1. InGeTe<sub>3</sub> (R-3, rhombohedral): r2SCAN meta-GGA ρ<sub>calc</sub> 5.66 g/cm³, formation energy with respect to competing phases -23 meV/atom, cohesive energy 2.89 eV per atom
2. warwickite MgGaO(BO<sub>3</sub>): HSE06 hybrid DFT calculated energy gap 5.3 eV
3. Fe2Co3Ga (P-3m1): DFT (PBEsol) V/N 11 Å³ per atom
4. Ce<sub>3</sub>VO<sub>6</sub> (R-3, rhombohedral): r2SCAN meta-GGA bulk elastic modulus 116 GPa
5. SrV2O5 (Pmmn): HSE06 hybrid DFT highest zone-centre vibrational wavenumber from HSE06, excluding the LO shift 986 cm^-1, dS/dΩ of the strongest Raman line with ω > 50 cm⁻¹ (HSE06) 235.2 10⁻⁹ per cm and steradian, HSE06 Raman efficiency summed over all non-longitudinal modes above 50 cm⁻¹ 937.9 10⁻⁹ per cm and steradian, HSE06 area fraction of the strongest peak in the Raman spectrum 25 %, ω of the strongest Raman mode in HSE06 986 cm^-1
6. GdAg<sub>4</sub>Cd (F-43m, cubic): r2SCAN meta-GGA enthalpy of formation -0.2 eV per atom
7. Tb<sub>6</sub>CoTe<sub>2</sub> (Pmc2<sub>1</sub>, orthorhombic): r²SCAN+rVV10 V/N 26 Å³ per atom
8. TiVFe6 (P4/mmm), (001) surface: r2SCAN meta-GGA surface energy per unit area 2.6 J/m^2
9. Sb4S3 (R-3m): r²SCAN+D4 enthalpy of formation -0.1 eV per atom
10. (001)-oriented Cu<sub>2</sub>HgSiTeS<sub>3</sub> surface (Cm, monoclinic): r²SCAN+rVV10 (remark: perhaps lowered by a distortion) surface energy per unit area 0.7 J/m^2
11. Sr4Cu2O7 (C2/m): r²SCAN+U calculated energy gap 0.8 eV
12. Sr<sub>6</sub>SnO<sub>8</sub> (Fm-3m, cubic): r2SCAN meta-GGA enthalpy of formation -2.8 eV per atom